Q: What does MACE-MPA-0 (machine-learned potential) give for grattarolaite (Fe$_{3}$PO$_{7}$) (remark: not the ground state; without LO-TO splitting)?
A: The highest Γ-point phonon frequency is 928 1/cm.

Task: estimate the PBE+D3(BJ) result for TiSnS4 (space group P3m1) (remark: without LO-TO splitting).
Answer: highest Γ-point phonon frequency 372 1/cm